DFT results

compound & case & method & remark & E$_{TS}$ − E(separated reactants) [eV] & E$_{TS}$ − E$_{IS}$, with the adsorbed state as initial state (IS) [eV] \\
\hline
methylated a-SiO$_{2}$ (SiOCH model) with 2.8 Si-CH$_{3}$ and 1.4 OH per nm² & reaction [C4H12NSi]* + Ru(tmm)(CO)3 → [C4H12NSi]Ru(tmm)(CO)2* + CO (Ru(tmm)(CO)3 = tricarbonyl(trimethylenemethane)ruthenium) at a full inhibitor layer of bis(dimethylamino)dimethylsilane (bound by SiMe2(NMe2)2 + H* → SiC4H12N* + C2H7N; 0.7 per nm²), in-plane cell area 1.45 nm² & HSE06-D3(BJ)//r²SCAN+rVV10 & not checked against measurements; an unconfirmed saddle; one patch of a glass that a learned potential made; the slab may have a lower form & 1.42 & 2.09 \\